DFT results

Compound & Space group & System & Method & Result \\
\hline
NbMnCoGa & - & (110)-oriented slab, thickness ~10 Å, Rh replacing the outermost Co atoms & r²SCAN & electronic DOS in a window of about ±0.2 eV centered on the Fermi energy 0.880 states/eV per atom; near-E$_F$ spin polarization -33.15 %; maximum local spin moment 3.373 μB \\
V3W3Mo & P-1 & (010) surface, 12.6 Å film & LDA & electronic DOS in a window of about ±0.2 eV centered on the Fermi energy 0.897 states/eV per atom \\
CoO2 & R-3m & sheet, 1 layer & rVV10 & electronic DOS in a window of about ±0.2 eV centered on the Fermi energy 0.739 states/eV per atom; near-E$_F$ spin polarization -86.38 %; maximum local spin moment 0.730 μB \\
orthorhombic Cu$_2$HgGeSe$_2$Te$_2$ & #42 & - & r²SCAN & electronic DOS in a window of about ±0.2 eV centered on the Fermi energy 0.072 states/eV per atom \\
rhombohedral Ti$_2$InN & #160 & (11$\bar{2}$0) face, 4.6 Å slab & GGA-PBEsol & electronic DOS in a window of about ±0.2 eV centered on the Fermi energy 0.582 states/eV per atom \\
hexagonal ScAuSi & #187 & (11$\bar{2}$0) face, 8.4 Å slab & v2-sregTM & electronic DOS in a window of about ±0.2 eV centered on the Fermi energy 0.546 states/eV per atom \\
hexagonal HfRuGa & #189 & - & GGA-PBEsol & electronic DOS in a window of about ±0.2 eV centered on the Fermi energy 0.297 states/eV per atom \\
tetragonal Sc$_3$PdAg$_2$ & #123 & (101) face, 9.5 Å slab & vdW-DF-C09 & electronic DOS in a window of about ±0.2 eV centered on the Fermi energy 0.985 states/eV per atom \\